{"compound": "vanadium platinum nitride V3PtN", "space_group": "C2/m", "method": "r2SCAN", "volume per atom [Å^3/atom]": 11.9}
{"compound": "Bi4SnSiO10", "space_group": "Cm", "method": "PBEsol", "volume per atom [Å^3/atom]": 14.7}